Calculated properties

A Hf dopant on a U site in U3As4 (No. 220) (on 1 of 12 sublattice sites) was studied in HSE, where its net spin moment of the cell equals 21.99 μB.